Compound  Case  Method  Remark  Site-averaged magnitude of the ⁷¹Ga NMR quadrupolar coupling C_Q (15 such Ga sites) [MHz]  Magnitude of the weakest ⁷¹Ga NMR quadrupolar coupling C_Q among 15 such Ga sites [MHz]  Maximum absolute ⁷¹Ga quadrupolar coupling constant C_Q among 15 sites where that atom is Ga [MHz]  1σ width of the distribution of ⁷¹Ga quadrupolar coupling magnitudes C_Q over 15 sites where that atom is gallium [MHz]  Size of the quadrupole coupling C_Q of ⁷¹Ga (mean over the 11 sites where it's bonded to 3 O and 1 H) [MHz]  Size of the quadrupole coupling C_Q of ⁷¹Ga (mean over the 4 sites where it's bonded to 4 O and 1 H) [MHz]
a-InGaZnO4 (low density, 4.75 g/cc)  nearest metal to an H on metal at interstitial H (charge -1)  r2SCAN  such values missed their lab check; a learned potential made the glass; some sites aren't minima in HSE06; some sites include a lasting rearrangement of the glass; most sites probably have a lower form  25.6  13.7  37.3  8.1  26.3  24.0